DFT-HSE06 gives orthorhombic RbLi₂Br₂Cl [Cmcm, no. 63] a theoretical band gap of 5.8 eV.